Simulation summary

| formula | symmetry | case | theory | remark | Fermi contact term for ⁶⁹Ga [MHz] | dipolar hyperfine coupling T(⁶⁹Ga) (A∥ = A_iso + 2T) [MHz] |
|---|---|---|---|---|---|---|
| GaN | - | pair made of a missing Ga atom and a Fe substitutional on Ga, charge -2, spin 3, about C1 symmetry, nucleus: Ga with 4 N at 1.92 to 1.96 Å, 4.5 Å from the atom with the most spin | HSE06 hybrid DFT | the isotropic part lacks core polarization | -17.1 | -0.16 |
| InGaZnO4 | P2/m, #10 | Hg substitutional on Ga, Ga and Zn ordered in rows, charge 0, spin 1/2, about Cs symmetry, nucleus: Ga with 5 O at 1.90 to 2.02 Å, 1.93 Å from the atom with the most spin | r2SCAN on HSE06 geometries | the isotropic part lacks core polarization; in a test radical the isotropic part was over 25% off the all-electron value | -40.3 | -0.50 |
| beta-Ga2O3 | C2/m, #12 | pair made of a missing Ga atom and a Ge substitutional on Ga, charge 0, spin 1, on the Ga site with 4 O at a mean 1.84 Å and the Ga site with 4 O at a mean 1.84 Å, about C2h symmetry, nucleus: Ga with 4 O at 1.83 to 1.86 Å, 4.28 Å from the atom with the most spin, mean of 2 alike | DD-PBE0 on HSE06 geometries | the isotropic part lacks core polarization | -1.90 | 0.16 |
| GaAs | - | pair made of a missing Ga atom and a missing As atom, charge +1, spin 1/2, about Cs symmetry, nucleus: Ga with 4 As at 2.44 to 2.48 Å, 2.45 Å from the atom with the most spin, mean of 2 alike | r2SCAN on HSE06 geometries | sensitive to the k-mesh; the isotropic part lacks core polarization; in a test radical the isotropic part was over 25% off the all-electron value | -25.6 | 6.34 |